Task: estimate the HSE result for a Nb-on-Ta substitution (Nb_{Ta}) in tetragonal HfZrTa₂Ge₂ (I4mm) (1 out of 10).
Answer: density of states within about 0.4 eV of the Fermi energy 0.359 states/eV per atom

Q: What does DFT-LDA give for a neutral Y-on-La antisite (site 3 of 3) in La7YCo3 (P3) (33-atom cell)?
A: The density of states within about 0.4 eV of the Fermi energy is 1.112 states/eV per atom.

Q: What does DFT-LDA give for hexagonal Mg₄Ir₂GeSi (P6̄m2)?
A: The density of states within about 0.4 eV of the Fermi energy is 0.274 states/eV per atom.

Task: estimate the r2SCAN+rVV10 result for cubic Rh₂CuSi (Fm3̄m).
Answer: density of states within about 0.4 eV of the Fermi energy 0.413 states/eV per atom

Task: estimate the optB88-vdW result for a Ge-on-Al substitution (Ge_{Al}) (next to 10 Al and 2 Ni) in orthorhombic nickel trialuminide (NiAl₃) (Pmmm) (1 out of 24).
Answer: density of states within about 0.4 eV of the Fermi energy 0.380 states/eV per atom

Q: What does MGGAC give for a S-on-As substitution (S_{As}) (site 2 of 3) in triclinic In₆As₅Sb (P1̄) (1 out of 10)?
A: The density of states within about 0.4 eV of the Fermi energy is 0.350 states/eV per atom.

Q: What does HSE12s give for a Li-on-Mg substitution (Li_{Mg}) (site 2 of 3) in tetragonal Ba₂Mg₄InGa₃ (P4̄m2) (1 out of 16)?
A: The density of states within about 0.4 eV of the Fermi energy is 0.563 states/eV per atom.

Task: estimate the SCAN+rVV10 result for trigonal TiCoSi (P31m).
Answer: density of states within about 0.4 eV of the Fermi energy 0.618 states/eV per atom